We ran r2SCAN0 on Ge4InBi3Te10 in Pm (remark: doubtful) and found that its calculated smallest direct gap is 1.766 eV. When orthorhombic GeSiO4 in Pmmm, No. 47 is calculated with HSE06@PBE, the calculated smallest direct gap is 4.527 eV. Experimentally, unstrained AlN (2H, P63mc) has a band gap of 6.2 eV (direct). We ran PBE0 on aluminum nitride (AlN) (uniaxial strain ε = +1% along [0001]) and found that its calculated smallest direct gap is 6.268 eV. We ran HSEsol on ScAlN2 in C2/m and found that its calculated smallest direct gap is 3.443 eV. When Li2TaPO6 in P4/m (at 2 GPa) is calculated with HSE06@PBE, the calculated smallest direct gap is 4.686 eV. We ran HSE06 on In2AlAs3 in P3m1 and found that its calculated smallest direct gap is 0.869 eV. As measured, Ga2O3 (R-3c) has a smallest direct gap of 5.3 eV (α (corundum)). We ran PBEsol on alpha-gallium oxide and found that its calculated smallest direct gap is 2.965 eV. When monoclinic gallium aluminum nitride Ga5AlN6 in Cm, No. 8 ((001) biaxial strain, ε = -2.4%) is calculated with HSE06@PBE, the calculated smallest direct gap is 3.727 eV.